Calculated properties

HSE06 on r2SCAN geometries predicts that an O atom (bonded to 2 Ga and 2 Zn; 3.24 Å from the defect) at interstitial H (charge -1; as a hydroxyl; nearest metals Ga at 2.6 Å, Ga at 2.6 Å, Zn at 3.1 Å, Zn at 3.1 Å and Zn at 3.2 Å) in amorphous InGaZnO4 (cooled at 3 K/ps) (remark: such values missed their lab check; a learned potential made the glass; metals trap two of the electrons, and in HSE06 such forms are almost never as stable as charge +1; includes a lasting rearrangement of the glass) has a quadrupole coupling C_Q of ¹⁷O of -3.36 MHz.